crystal	space group	system	method	remark	result
MoTe4W	-	two-dimensional crystal, in-plane εxx = εyy = +0.8%	LDA	-	energy relative to the unstrained structure 1.600 meV/atom; mean in-plane 2D stress (positive = tensile) 0.905 N/m
HfSi2O6	C222	+2.4% shear strain between [100] and [001]	PBE	-	energy relative to the unstrained structure 0.509 meV/atom; tangential stress 0.402 GPa
Co2NiSi2V	Pmc21, no. 26	(001) in-plane biaxial strain of +2.4%, no out-of-plane cell relaxation	SevenNet-0 (machine-learned potential)	-	energy relative to the unstrained structure 17.92 meV/atom; mean in-plane stress (negative in compression) 9.764 GPa
GeHfNi	F-43m, no. 216	(001) plane strained biaxially by -1%	PBEsol	-	energy relative to the unstrained structure 3.185 meV/atom; mean in-plane stress (negative in compression) -3.126 GPa
HfO3Sr	Cmcm, no. 63	+1% strain along [100], no Poisson relaxation	PBE	-	energy relative to the unstrained structure 1.109 meV/atom; uniaxial normal stress (compression negative) 2.799 GPa
epsilon-Cu3Sn	Pmmn, no. 59	(001) plane strained biaxially by +2.4%	SevenNet-l3i5 (machine-learned potential)	-	energy relative to the unstrained structure 4.455 meV/atom; mean in-plane stress (negative in compression) 1.997 GPa
Ge2Si	P3m1, no. 156	+2% strain along [11-20], no Poisson relaxation	Tersoff (force field)	-	energy relative to the unstrained structure 4.322 meV/atom; uniaxial normal stress (compression negative) 3.156 GPa
4H-SeZn	-	(0001) plane strained biaxially by +1.2%	Stillinger-Weber (force field)	-	energy relative to the unstrained structure 2.359 meV/atom; mean in-plane stress (negative in compression) 1.396 GPa
InO6Sc3	R3, no. 146	(0001) plane strained biaxially by -2%	PBE	-	energy relative to the unstrained structure 10.85 meV/atom; mean in-plane stress (negative in compression) -6.931 GPa
GePbSe3	P3m1, no. 156	(0001) in-plane biaxial strain of +3%, no out-of-plane cell relaxation	rVV10	doubtful	energy relative to the unstrained structure 13.41 meV/atom
MoN2Ti	C2/m, no. 12	(100) in-plane biaxial strain of +1.6%, no out-of-plane cell relaxation	PET-MAD-S 1.6 (machine-learned potential)	-	energy relative to the unstrained structure 10.31 meV/atom; mean in-plane stress (negative in compression) 10.16 GPa
GeSi7W4	Pm, no. 6	applied [100]–[010] shear of +1.8%	PET-OMat-S (machine-learned potential)	-	energy relative to the unstrained structure 2.051 meV/atom; tangential stress 2.645 GPa
GeN8Si5	Pm, no. 6	+2% uniaxial deformation along [010]	PET-OMat-S (machine-learned potential)	-	energy relative to the unstrained structure 5.854 meV/atom; uniaxial normal stress (compression negative) 8.493 GPa
SeTe3W2	P3m1, no. 156	(0001) in-plane biaxial strain of -2.4%, no out-of-plane cell relaxation	SevenNet-l3i5+D3(BJ) (machine-learned potential)	-	energy relative to the unstrained structure 15.79 meV/atom; mean in-plane stress (negative in compression) -4.706 GPa
Nb3Sb	Pm-3n, no. 223	+1.6% uniaxial deformation along [001]	PBE	-	energy relative to the unstrained structure 3.742 meV/atom; uniaxial normal stress (compression negative) 4.080 GPa
cubic BaO3Ti	Pm-3m, no. 221	(001) plane strained biaxially by -1.5%	PET-MAD-S 1.6 (machine-learned potential)	-	energy relative to the unstrained structure 6.280 meV/atom; mean in-plane stress (negative in compression) -5.406 GPa
2H-Te2W	-	-0.75% uniaxial deformation along [1-100]	rVV10	-	energy relative to the unstrained structure 0.535 meV/atom; uniaxial normal stress (compression negative) -0.867 GPa
wurtzite InN	P63mc	+0.5% biaxial strain in the (0001) plane	GFN1-xTB (tight binding)	-	energy relative to the unstrained structure 0.368 meV/atom; mean in-plane stress (negative in compression) 0.674 GPa
NiTe2Zr6	P-62m, no. 189	(0001) in-plane biaxial strain of +3.6%, no out-of-plane cell relaxation	SevenNet-0 (machine-learned potential)	-	energy relative to the unstrained structure 36.91 meV/atom; mean in-plane stress (negative in compression) 7.102 GPa
rhombohedral Br3CsGe	-	(0001) plane strained biaxially by +1%	PET-OMAD-S (machine-learned potential)	-	energy relative to the unstrained structure 0.576 meV/atom; mean in-plane stress (negative in compression) 0.268 GPa
H4Li2Pd	I4/mmm, no. 139	(001) plane strained biaxially by +1.5%	PBEsol	-	energy relative to the unstrained structure 0.895 meV/atom; mean in-plane stress (negative in compression) 1.350 GPa
rhombohedral Sb	R-3m, no. 166	+1% uniaxial deformation along [11-20]	PBE	-	energy relative to the unstrained structure 0.619 meV/atom; uniaxial normal stress (compression negative) 0.607 GPa
tetragonal CsO2	I4/mmm, no. 139	(001) plane strained biaxially by -2%	SevenNet-l3i5 (machine-learned potential)	-	energy relative to the unstrained structure 2.970 meV/atom; mean in-plane stress (negative in compression) -1.030 GPa
NbRu6Ta	P4/mmm, no. 123	+1.5% uniaxial deformation along [100]	r2SCAN	doubtful	energy relative to the unstrained structure 2.255 meV/atom